When Si_Al at the Σ3 (111)[1-10] STGB in CsCl-type RuAl (0.62 nm² per solute atom) is calculated with r2SCAN meta-GGA (remark: not checked against measurements), the segregation energy from a substitutional site in bulk RuAl (negative if bound) (most stable site) is 0.06 eV.